Simulation summary

Crystal & Symmetry & System & Functional & E_f [eV] \\
\hline
Ga3AlPAs3 & Pmm2 & neutral Ga-on-P antisite defect, relative to the pure elements, supercell of 32 atoms & WC & 2.72 \\